We ran r2SCAN+U on PbBi2NiO6 [R3, #146] and found that its average Bader charge of Pb is 2.06 e, its average Bader charge of Bi is 1.92 e, its average Bader charge of Ni is 1.36 e and its average Bader charge of O is -1.21 e.